Calculated properties

We ran r²SCAN on the Sn_Ga-S_As associate in gallium monoarsenide (charge 0) (remark: such values missed their lab check; one k-point can split like atoms by about 0.3 eV) and found that its initial-state As 3d binding-energy shift from the perfect crystal (mean over 3 atoms 3.8 Å from the defect's centre) is -0.16 eV, its initial-state As 3d binding-energy shift from the perfect crystal (mean over 2 atoms 4.0 Å from the defect's centre) is 0.10 eV and its initial-state As 3d binding-energy shift from the perfect crystal (mean over 3 atoms 4.4 Å from the defect's centre) is -0.03 eV. When the O_As-Be_Al associate in aluminium arsenide (charge 0) is calculated with r²SCAN (remark: such values missed their lab check; one k-point can split like atoms by about 0.3 eV), the initial-state As 3d binding-energy shift from the perfect crystal (mean over 3 atoms 3.0 Å from the defect's centre) is -0.16 eV, the initial-state As 3d binding-energy shift from the perfect crystal (mean over 4 atoms 4.0 Å from the defect's centre) is 0.10 eV and the initial-state As 3d binding-energy shift from the perfect crystal (mean over 3 atoms 5.1 Å from the defect's centre) is 0.02 eV.